Calculated properties

When Y-doped tetragonal (P42/nmc) HfO2 with Y on 6.25% of cation sites and compensating vacancies on 1.56% of O sites (clamped to the polar phase's (001) plane at -3% biaxial strain, in its own lowest orientation, one quasi-random Hf30Y2O63 cell) is calculated with r²SCAN+rVV10, the effective coordination number of Y is 7.6, the mean bond length of Y is 2.290 Å, the effective coordination number of Hf is 6.7, the mean bond length of Hf is 2.125 Å, the effective coordination number of O is 3.4 and the mean bond length of O is 2.133 Å.